{"formula": "α-cristobalite SiO₂(101) terminated by 4.9 non-geminal single silanol groups per nm²", "case": "reaction O-Cu(hfac)* + H2O → O-Cu(OH)* + Hhfac (co-reactant's ligand exchange; following O-H* + Cu(hfac)2 → O-Cu(hfac)* + Hhfac; the grafted Cu is bonded to one O of the surface), 1.63 nm² surface cell", "xc": "r2SCAN+rVV10", "remark": "not checked against measurements", "adsorption energy before reaction (negative if bound) [eV]": -1.06, "overall reaction energy, from separated reactants to separated products [eV]": 0.94, "reaction energy ΔE, separated reactants → adsorbed products (before desorption) [eV]": 0.33, "ΔE_des of the gaseous product [eV]": 0.61}